Computed values

compound & symmetry & system & theory & result \\
\hline
BeZnSn2As4 & No. 121 & - & MACE-MPA-0 (machine-learned potential) & modulus of rigidity (Hill average) 28.32 GPa; Hill-averaged Young's modulus 74.09 GPa; C11 90.19 GPa; C12 52.46 GPa; C13 51.43 GPa; C33 88.54 GPa \\
Mg3HgS2Se2 & No. 160 & - & SevenNet-0 (machine-learned potential) & modulus of rigidity (Hill average) 15.17 GPa; Hill-averaged Young's modulus 41.16 GPa; C11 72.86 GPa; C12 37.68 GPa; C13 31.99 GPa; C33 82.24 GPa \\
LaFeSi3 & No. 107 & - & MACE-MPA-0 (machine-learned potential) & modulus of rigidity (Hill average) 66.40 GPa; Hill-averaged Young's modulus 171.2 GPa; C11 216.6 GPa; C12 73.48 GPa; C13 100.2 GPa; C33 244.7 GPa \\
CrCoFe6 & No. 139 & - & PET-OMat-S (machine-learned potential) & modulus of rigidity (Hill average) 81.11 GPa; Hill-averaged Young's modulus 204.3 GPa; Poisson's ratio (Hill) 0.260; vL (polycrystal) 5.566 km s⁻¹; transverse wave speed cT in a polycrystalline solid 3.172 km s⁻¹; ΘD (elastic) 465.2 K \\
HfSnGe2O8 & No. 12 & - & MACE-MPA-0 (machine-learned potential) & modulus of rigidity (Hill average) 103.6 GPa; Hill-averaged Young's modulus 263.9 GPa; Poisson's ratio (Hill) 0.274; vL (polycrystal) 6.853 km s⁻¹; transverse wave speed cT in a polycrystalline solid 3.826 km s⁻¹; ΘD (elastic) 567.6 K \\
ordered BaSe0.8Te0.2 & No. 87 & using the Sr5Se4Te cell parameters & PET-OMat-S (machine-learned potential) & modulus of rigidity (Hill average) 24.68 GPa; Hill-averaged Young's modulus 65.87 GPa; C11 139.6 GPa; C12 41.53 GPa; C13 18.95 GPa; C33 159.5 GPa \\
Lu5Cu4Al & No. 123 & - & PET-OMat-S (machine-learned potential) & modulus of rigidity (Hill average) 37.73 GPa; Hill-averaged Young's modulus 96.90 GPa; C11 113.3 GPa; C12 54.26 GPa; C13 57.70 GPa; C33 107.5 GPa \\
CsHgAlP2 & C2/m & - & PET-MAD-S 1.6 (machine-learned potential) & modulus of rigidity (Hill average) 7.50 GPa; Hill-averaged Young's modulus 20.54 GPa; Poisson's ratio (Hill) 0.370; vL (polycrystal) 2.725 km s⁻¹; transverse wave speed cT in a polycrystalline solid 1.238 km s⁻¹; ΘD (elastic) 135.8 K \\
Cr3FeCo4 & No. 10 & - & PET-OMat-S (machine-learned potential) & modulus of rigidity (Hill average) 120.8 GPa; Hill-averaged Young's modulus 301.7 GPa; highest Γ-point phonon frequency of the simulation cell 315.5 1/cm; energy per atom referenced to the Fmm2 atomic arrangement 5.365 meV/atom; Poisson's ratio (Hill) 0.249; vL (polycrystal) 6.435 km s⁻¹ \\
CsNa2As & Fm-3m & - & MACE-MPA-0 (machine-learned potential) & modulus of rigidity (Hill average) 5.09 GPa; Hill-averaged Young's modulus 14.15 GPa; C11 39.52 GPa; C12 12.43 GPa; C44 2.27 GPa; Poisson's ratio (Hill) 0.390 \\
Mn3Co5Ni2 & No. 156 & - & PET-OMat-S (machine-learned potential) & modulus of rigidity (Hill average) 102.8 GPa; Hill-averaged Young's modulus 242.2 GPa; C11 279.8 GPa; C12 80.00 GPa; C13 26.29 GPa; C33 305.8 GPa \\
ordered Sr0.25Ba0.75Au & No. 156 & using the SrCa3Au4 cell parameters & PET-OMAD-S (machine-learned potential) & modulus of rigidity (Hill average) 10.77 GPa; Hill-averaged Young's modulus 28.35 GPa; C11 90.08 GPa; C12 66.18 GPa; C13 20.95 GPa; C33 9.38 GPa \\